Simulation summary

crystal & space group & system & method & remark & ΔH relative to C2/c [meV per atom] \\
\hline
orthorhombic arsenic monosulfide & Cmc2$_{1}$ & at p = 4.5 GPa & LDA & doubtful: it includes the strain energy of another functional's geometry & 93.48 \\